First-principles data

Compound & Space group & Case & Theory & Result \\
\hline
ScInAlN3 & Cm & -3.6% biaxial strain in the (001) plane & GGA-PBEsol & longest distance from N to its first shell of neighbours 2.165 Å; strain normal to the (001) plane 3.745 % \\
GeSn2N4 & P21/m & +1% biaxial strain in the (001) plane & GGA-PBE & longest distance from N to its first shell of neighbours 2.080 Å; strain normal to the (001) plane -0.992 % \\
orthorhombic GaAlNP & #25 & (010) in-plane biaxial strain of +1% & GGA-PBE & longest distance from N to its first shell of neighbours 2.094 Å \\
monoclinic ordered Ga$_{0.25}$Al$_{0.75}$N & #6 & +1.2% uniaxial strain parallel to [100] & GGA-PBEsol & longest distance from N to its first shell of neighbours 1.957 Å; mean transverse strain -0.296 % \\